Calculated properties

DFT (r2SCAN) predicts that orthorhombic indium niobium oxide InNbO$_4$ [Pnc2, no. 30] (-1.2% isotropic strain within the (001) plane) has an energy difference ΔE with respect to the unstrained lattice of 3.239 meV atom⁻¹ and an average in-plane normal stress (+ tensile, − compressive) of -3.565 GPa.

DFT (r2SCAN) predicts that rock-salt OZn (+1.5% strain along the [001] axis, no transverse cell relaxation) has an energy difference ΔE with respect to the unstrained lattice of 1.683 meV atom⁻¹ and a uniaxial stress σ (positive in tension) of 3.502 GPa.

SevenNet-l3i5 (machine-learned potential) gives monoclinic potassium cadmium tin sulfide K$_2$CdSnS$_4$ [C2, no. 5] (uniaxially strained by +1.6% along [010]) an energy difference ΔE with respect to the unstrained lattice of 0.232 meV atom⁻¹ and a uniaxial stress σ (positive in tension) of 0.159 GPa.

DFT (r2SCAN) predicts that orthorhombic BaCaZnBi$_2$ intermetallic [Cmc2$_1$, no. 36] (+0.5% isotropic strain within the (001) plane) has an energy difference ΔE with respect to the unstrained lattice of 0.441 meV atom⁻¹ and an average in-plane normal stress (+ tensile, − compressive) of 0.430 GPa.

DFT (LDA) gives Pb5SnS5Se [P3m1] (+1.2% biaxial strain in the (0001) plane) an energy difference ΔE with respect to the unstrained lattice of 1.960 meV atom⁻¹ and an average in-plane normal stress (+ tensile, − compressive) of 1.008 GPa.

DFT (r2SCAN) predicts that rhombohedral FeLaO$_3$ [R$\bar{3}$c, no. 167] (-3% strain along the [0001] axis, no transverse cell relaxation) (remark: doubtful) has an energy difference ΔE with respect to the unstrained lattice of 9.480 meV atom⁻¹.

DFT-PBEsol predicts that rhombohedral ordered Ga$_{0.5}$Al$_{0.5}$N [R3m, no. 160] (+2.4% isotropic strain within the (0001) plane) has an energy difference ΔE with respect to the unstrained lattice of 16.70 meV atom⁻¹ and an average in-plane normal stress (+ tensile, − compressive) of 10.20 GPa.

DFT-PBEsol gives trigonal ordered Cd$_{0.75}$Hg$_{0.25}$S$_{0.5}$Te$_{0.5}$ [P3m1, no. 156] (uniaxially strained by +1% along [0001]) an energy difference ΔE with respect to the unstrained lattice of 0.541 meV atom⁻¹ and a uniaxial stress σ (positive in tension) of 0.595 GPa.